{"formula": "melt-quenched amorphous Si₀.₀₆C₀.₉₄ (2.103 g/cm3)", "xc": "r2SCAN+rVV10", "remark": "a learned potential made the glass", "Cahill–Pohl κ_min at 300 K [W/mK]": 1.7, "Cahill–Pohl κ_min in the high-temperature limit [W/mK]": 2.8, "v_L [km/s]": 11.1, "transverse sound velocity [km/s]": 6.49}
{"formula": "amorphous Zr45Sr33Al17La5 oxynitride with 38% N", "xc": "r2SCAN+rVV10", "remark": "a learned potential made the glass", "Cahill–Pohl κ_min at 300 K [W/mK]": 0.86, "Cahill–Pohl κ_min in the high-temperature limit [W/mK]": 0.96, "v_L [km/s]": 5.24, "transverse sound velocity [km/s]": 2.72}
{"formula": "melt-quenched amorphous GeO₂-Nb₂O₅-SiO₂ (28.6 mol% SiO₂ and 19 mol% Nb₂O₅, balance GeO₂)", "xc": "r2SCAN+rVV10", "remark": "a learned potential made the glass; the cells have voids", "Cahill–Pohl κ_min at 300 K [W/mK]": 0.75, "Cahill–Pohl κ_min in the high-temperature limit [W/mK]": 0.81, "v_L [km/s]": 4.20, "transverse sound velocity [km/s]": 2.46}
{"formula": "melt-quenched amorphous Si₀.₃₃C₀.₅₅N₀.₁₂ (2.682 g/cm3)", "xc": "r2SCAN+rVV10", "remark": "a learned potential made the glass", "Cahill–Pohl κ_min at 300 K [W/mK]": 1.6, "Cahill–Pohl κ_min in the high-temperature limit [W/mK]": 2.6, "v_L [km/s]": 10.4, "transverse sound velocity [km/s]": 6.15}